Compound	Space group	Functional	Incompressibility [GPa]
V7Ni	I4/mmm	MACE-MPA-0 (machine-learned potential)	197
BeHg3Te4	I-42m, No. 121	PBEsol	46